Calculated properties

BaAg2SnS3Se [P1], Cl substituting for Se, 1 in 4; SevenNet-0 (machine-learned potential); substitutional energy: -0.72 eV
AuAcAsH [P3m1], Ni-for-Au substitution, 1 out of 8; GGA-PBEsol (remark: doubtful); substitutional energy: -0.59 eV
Th3N4 (thorium(IV) nitride) [R-3m], La-for-Th substitution (4-fold site), 1 out of 21; GGA-PBEsol; substitutional energy: 1.81 eV
Fe4Sr4O11 [Cmmm], N-for-O substitution (site 1 of 3), 1 out of 22; GGA-PBEsol (remark: not the ground state; doubtful: the cell isn't fully relaxed); substitutional energy: 2.90 eV
TaHf2VC4 [R-3m], Zr-for-Hf substitution, 1 out of 8; PET-MAD-S 1.6 (machine-learned potential); substitutional energy: 0.21 eV
Zn2NiSr2P3 [P6_3/mmc], Ba-for-Sr substitution, 1 out of 12; MACE-MPA-0 (machine-learned potential); substitutional energy: 0.37 eV
InNb3 [Pm-3n], Hf-for-In substitution, 1 out of 8; PET-MAD-S 1.6 (machine-learned potential); substitutional energy: 0.43 eV
Zn7S4Se3 [R3], I-for-Se substitution, 1 out of 6; r²SCAN+D3(BJ); substitutional energy: 2.55 eV
CdNi4Pr [F-43m], In-for-Cd substitution, 1 out of 4; GGA-PBEsol; substitutional energy: -0.25 eV
InPt7 [Fm-3m], Hg-for-In substitution, 1 out of 4; HSE (remark: doubtful); substitutional energy: 1.64 eV
Sc3InAl2N6 [Pm], Zr substituting for Sc (site 2 of 3), 1 in 6; r²SCAN; substitutional energy: 1.13 eV
cubic Laves phase Co2Nb, Lu-for-Nb substitution, 1 out of 8; HSE (remark: doubtful: the cells may be in different spin or electronic states, so their differences needn't come from the stated change); substitutional energy: -10.86 eV
Ag3Cu4 [R3], Pd substituting for Cu (site 1 of 2), 1 in 16; GGA-PBEsol; substitutional energy: -0.43 eV
monoclinic gallium(III) sulfide, Pb-for-Ga substitution (site 2 of 2), 1 out of 12; PBEsol+D3(BJ) (remark: doubtful: it includes the strain energy of another functional's geometry); substitutional energy: 2.23 eV
PdLa2As2 [P6_3/mmc], Pt-for-Pd substitution, 1 out of 6; MACE-MPA-0 (machine-learned potential); substitutional energy: -0.17 eV
Ti2WAl [Fm-3m], Nb substituting for Ti, 1 in 16; rev-vdW-DF2 (remark: doubtful: it includes the strain energy of another functional's geometry); substitutional energy: 0.25 eV